Computed values

orthorhombic ordered Mg₀.₅Cd₀.₅Se (Pmc2₁, no. 26); DFT (LDA) (remark: doubtful: it includes the strain energy of another functional's geometry); formation energy per atom: -0.88 eV per atom